When ScNbOSe$_{3}$ [P-1, triclinic] is calculated with r²SCAN+rVV10 (remark: the magnetic order is undecided), the largest site-resolved magnetic moment is 0.56 μ_B, the magnetization is 0.09 T, the magnitude of the spin polarisation P at the Fermi energy is 53 % and the ferromagnetic stabilization energy relative to the lowest competing magnetic order is 0.0 meV per magnetic atom.

When Cs$_{2}$NiO$_{3}$ [Cmcm, orthorhombic] is calculated with r²SCAN, the theoretical density is 4.65 g cm⁻³, the formation energy with respect to competing phases is 63 meV/atom and the energy of cohesion is 3.64 eV/atom.

We ran HSE06+D3 on BaFe$_{2}$O$_{3}$(OH)$_{2}$·9H$_{2}$O [P-1, triclinic] and found that its volume per atom is 9.0 Å³ per atom.

When Mn$_{4}$Fe$_{3}$Sb$_{3}$ [I4/mmm, tetragonal] is calculated with r²SCAN+rVV10, the E$_{form}$ is 0.02 eV/atom.

When Ru$_{2}$VO$_{6}$ [Pc, monoclinic] is calculated with r²SCAN+U, the volume per atom is 10.2 Å³ per atom.

We ran r²SCAN on FeTa$_{3}$N$_{6}$ [Pcca, orthorhombic] and found that its volume per atom is 11.4 Å³ per atom.

We ran r²SCAN on NbTcO$_{4}$ [I4$_{1}$md, tetragonal] and found that its magnetic moment is 0.00 μB per atom.

We ran r²SCAN+rVV10 on Ba$_{2}$Sr$_{4}$Pb$_{2}$NF [Cmmm, orthorhombic] and found that its volume per atom is 30.4 Å³ per atom.

We ran r²SCAN+rVV10 on Si$_{3}$BP$_{5}$ [Cm, monoclinic] and found that its E$_{form}$ is -0.17 eV/atom.

When Hg3(BH4)2Te2 [I213] is calculated with r²SCAN+rVV10, the volume per atom is 15.6 Å³ per atom.

When V$_{3}$(PO$_{4}$)$_{2}$ (vanadium(II) phosphate) [C2/m, monoclinic] is calculated with r²SCAN+U, the magnetic moment is 0.00 μB per atom.

We ran r²SCAN on SrLa$_{2}$ZnO$_{5}$ [C2/m, monoclinic] and found that its E$_{form}$ is -3.05 eV/atom.

We ran r²SCAN+U on CuMgCoO$_{3}$ [P2$_{1}$/m, monoclinic] and found that its theoretical density is 5.44 g cm⁻³ and its formation energy with respect to competing phases is 73 meV/atom.

We ran r²SCAN on LaPd$_{6}$Si$_{3}$ [Pnma, orthorhombic] and found that its E$_{form}$ is -0.68 eV/atom.

When Sr$_{2}$CuNiCoFeN$_{4}$ [P-1, triclinic] is calculated with r²SCAN, the volume per atom is 14.9 Å³ per atom.

When In$_{2}$Se$_{3}$ (diindium triselenide) [R3m, rhombohedral] is calculated with a fit to the RPA's screening (on r²SCAN's bands), the reciprocal screening length is 1.18 Å⁻¹.